DFT results

r²SCAN+rVV10 run on unsupported 6-cation-layer HfO2 (010) slab cleaved from the monoclinic P21/c phase, 2 NH3(ads) per side per cell, cell area 26 Å² (remark: not checked against measurements; sensitive to the arrangement of H; the k-mesh can miss a band edge) finished: ionisation energy (mean of both faces) = 4.58 eV, electron affinity χ (two-surface average) = 0.60 eV, calculated band gap (counting any surface states) = 3.98 eV
r²SCAN+rVV10 run on substrate-free ZrO2 film 8 cation layers thick, cut parallel to the (112) plane of the tetragonal P42/nmc crystal, indexing cell: 3.6 × 3.6 × 5.2 Å, supercell: 1×2, surfaces: bare (remark: not checked against measurements; it may have no barrier to the lower form; only metastable; the k-mesh can miss a band edge) finished: ionization potential (IP) at the face with the higher vacuum level = 6.21 eV, ionization potential (IP) at the face with the lower vacuum level = 5.89 eV, electron affinity referenced to the higher of the slab's two vacuum levels = 2.54 eV, electron affinity Eea of the termination with the lower vacuum energy = 2.23 eV, calculated band gap (counting any surface states) = 3.66 eV
one-shot HSE06 on r²SCAN+rVV10 orbitals and geometries run on substrate-free Hf0.5Zr0.5O2 film 6 cation layers thick, cut parallel to the (001) plane of the tetragonal P42/nmc crystal, hkl relative to a 3.6 Å × 3.6 Å × 5.2 Å cell, alternating Hf and Zr cation planes, each surface covered with 2 NH3 per 26 Å² cell (remark: not checked against measurements; it may have no barrier to the lower form; sensitive to the arrangement of H; only metastable; the k-mesh can miss a band edge) finished: ionisation energy (mean of both faces) = 5.14 eV